Simulation summary

PBEsol on rescaled r2SCAN geometries predicts that a substrate-free layer, 1.3 nm thick, parallel to the (0001) plane of NTa (P$\bar{6}$m2) (9 atomic planes, both outermost planes Ta, [1$\bar{1}$00] transport at 300 K) (remark: not checked against measurements; functionals differ widely on its moments) has a Sharvin conductance per width G$_{Sh}$/W at a Fermi-level offset of -0.2 eV of 10.2 G₀/nm, a Sharvin conductance per width G$_{Sh}$/W at a Fermi-level offset of -0.1 eV of 9.78 G₀/nm, a Sharvin conductance per width G$_{Sh}$/W at a Fermi-level offset of +0.1 eV of 7.18 G₀/nm and a Sharvin conductance per width G$_{Sh}$/W at a Fermi-level offset of +0.2 eV of 5.90 G₀/nm.